Simulation summary

Within r2SCAN+rVV10, a free-standing (110) film of 5 cation layers cut from polar orthorhombic (Pmn21) HfO2 (indexed on a 3.4 × 5.1 × 3.8 Å cell, with 2 H2O taken up on each face per 47 Å² cell) (remark: not checked against measurements; sensitive to the arrangement of H; the k-mesh can miss a band edge) is found to have an ionisation energy (face with the higher vacuum level) of 6.86 eV, an ionisation energy (face with the lower vacuum level) of 6.83 eV, an electron affinity (face with the higher vacuum level) of 2.37 eV, an electron affinity (face with the lower vacuum level) of 2.34 eV and a calculated band gap (counting any surface states) of 4.49 eV. Within r2SCAN+rVV10, a free-standing (010) slab of monoclinic (P21/c) ZrO2 with 8 cation layers (pristine surface) (remark: not checked against measurements; the k-mesh can miss a band edge) is found to have an ionisation energy (mean of both faces) of 8.11 eV, an electron affinity (mean of both faces) of 4.17 eV and a calculated band gap (counting any surface states) of 3.94 eV. Within one-shot HSE06 on r2SCAN+rVV10 orbitals and geometries, an unsupported (001) nanosheet comprising 6 cationic layers of t-Hf0.5Zr0.5O2 (P42/nmc) (bare 2×1 slab, Hf and Zr on alternating cation planes, indices based on a 3.6 × 3.6 × 5.2 Å unit cell) (remark: not checked against measurements; it may have no barrier to the lower form; only metastable; the k-mesh can miss a band edge) is found to have an ionisation energy (mean of both faces) of 8.39 eV, an electron affinity (mean of both faces) of 3.08 eV and a calculated band gap (counting any surface states) of 5.31 eV.